Computed values

compound; system; theory; remark; energy of the initial state with respect to a lone neutral passivated site and a free H2O molecule [eV]; energy of the activated complex (ref. charge-neutral passivated site alone and free H2O) [eV]
a Ge dangling bond (backed by three Ge) near the interface of GeO2 on Ge(001); 1.5 Å into the Ge from interface 2, total charge 0, reaction: Ge-H + H2O → Ge-OH + H2; r2SCAN; "one path at one site in one model; not checked against measurements"; -0.20; 1.66